DFT results

calcium rhodium arsenide CaRhAs (I4/mmm, no. 139)
functional: DFT-r2SCAN
average interband dielectric loss factor ε″ over the 800–2500 nm band: 18

intermetallic TiIr2Pd (P4/mmm, no. 123)
functional: DFT-r2SCAN
average interband dielectric loss factor ε″ over the 800–2500 nm band: 31

ordered Hf0.5Ti0.5Rh (P4/mmm, no. 123)
functional: DFT-r2SCAN
average interband dielectric loss factor ε″ over the 800–2500 nm band: 23

Ba2Au7Sb (P-4m2)
functional: DFT-r2SCAN
average interband dielectric loss factor ε″ over the 800–2500 nm band: 33

zirconium nickel aluminum silicide Zr2Ni4AlSi3 (P-4m2, no. 115)
functional: DFT-r2SCAN
average interband dielectric loss factor ε″ over the 800–2500 nm band: 28

La3Ru2Cu (P4/mmm)
functional: DFT-r2SCAN
average interband dielectric loss factor ε″ over the 800–2500 nm band: 39

palladium selenide Pd8Se (P-62m, no. 189)
functional: DFT-r2SCAN
average interband dielectric loss factor ε″ over the 800–2500 nm band: 74

scandium zirconium germanide ScZrGe2 (Amm2, no. 38)
functional: DFT-r2SCAN
average interband dielectric loss factor ε″ over the 800–2500 nm band: 25

Zr2NiPdCu2Al2 (P-4m2)
functional: DFT-r2SCAN
average interband dielectric loss factor ε″ over the 800–2500 nm band: 32

rhodium silicide Rh3Si4 (Pnma, no. 62)
functional: DFT-r2SCAN
average interband dielectric loss factor ε″ over the 800–2500 nm band: 8.2

Ca2MgNi4P3 (P-4m2)
functional: DFT-r2SCAN
average interband dielectric loss factor ε″ over the 800–2500 nm band: 25

intermetallic Pd2PtGa (P4/mmm, no. 123)
functional: DFT-r2SCAN
average interband dielectric loss factor ε″ over the 800–2500 nm band: 28

intermetallic PdPt3Au (C2/m, no. 12)
functional: DFT-r2SCAN
average interband dielectric loss factor ε″ over the 800–2500 nm band: 82

YbMo6S8 (R-3)
functional: DFT-r2SCAN
average interband dielectric loss factor ε″ over the 800–2500 nm band: 4.1

GeVS2 (P6_3/mmc, no. 194)
functional: DFT-r2SCAN
average interband dielectric loss factor ε″ over the 800–2500 nm band: 15

ZrCo2Cu (P4/mmm)
functional: DFT-r2SCAN
average interband dielectric loss factor ε″ over the 800–2500 nm band: 26

scandium iridium arsenide ScIrAs (P-62m, no. 189)
functional: DFT-r2SCAN
average interband dielectric loss factor ε″ over the 800–2500 nm band: 24

cubic ReO3 (Pm-3m, no. 221)
functional: DFT-r2SCAN
average interband dielectric loss factor ε″ over the 800–2500 nm band: 1.0

CrRh (Cmmm)
functional: DFT-r2SCAN
average interband dielectric loss factor ε″ over the 800–2500 nm band: 55

intermetallic Zr4Ru3Pd (Pmmm, no. 47)
functional: DFT-r2SCAN
average interband dielectric loss factor ε″ over the 800–2500 nm band: 36

scandium cobalt silicide ScCoSi2 (Cmcm, no. 63)
functional: DFT-r2SCAN
average interband dielectric loss factor ε″ over the 800–2500 nm band: 22

intermetallic Rh3Zn2Ga (P-3m1, no. 164)
functional: DFT-r2SCAN
average interband dielectric loss factor ε″ over the 800–2500 nm band: 14

WPt4Cu (C2/m)
functional: DFT-r2SCAN
average interband dielectric loss factor ε″ over the 800–2500 nm band: 53

hafnium titanium carbide Hf2TiC2 (C2/m, no. 12)
functional: DFT-r2SCAN
average interband dielectric loss factor ε″ over the 800–2500 nm band: 26

intermetallic ZrTaCu (P4/nmm, no. 129)
functional: DFT-r2SCAN
average interband dielectric loss factor ε″ over the 800–2500 nm band: 29

intermetallic La2Pd3Au (Fmmm, no. 69)
functional: DFT-r2SCAN
average interband dielectric loss factor ε″ over the 800–2500 nm band: 23

zirconium titanium silver nitride Zr2TiAgN (P4/mmm, no. 123)
functional: DFT-r2SCAN
average interband dielectric loss factor ε″ over the 800–2500 nm band: 27

intermetallic IrPt5 (C2/m, no. 12)
functional: DFT-r2SCAN
average interband dielectric loss factor ε″ over the 800–2500 nm band: 73

intermetallic HfRu2Al10 (Cmcm, no. 63)
functional: DFT-r2SCAN
average interband dielectric loss factor ε″ over the 800–2500 nm band: 43

intermetallic Pd2Cu3 (C2/m, no. 12)
functional: DFT-r2SCAN
average interband dielectric loss factor ε″ over the 800–2500 nm band: 30

ZrTiSn (P4/nmm)
functional: DFT-r2SCAN
average interband dielectric loss factor ε″ over the 800–2500 nm band: 27

intermetallic Zr3NbAl8 (R3m, no. 160)
functional: DFT-r2SCAN
average interband dielectric loss factor ε″ over the 800–2500 nm band: 35